When interstitial H in amorphous In-Ga-Zn oxide (In:Ga:Zn = 2:1:1) (171-atom sample no. 7, Fermi level at the conduction band minimum, against ½H2) is calculated with r²SCAN (remark: a learned potential made the glass; not checked against measurements; includes a lasting rearrangement of the glass), the ΔEf of OH adjacent to two trapped electrons at its lowest-energy site (q = -1) is -0.10 eV.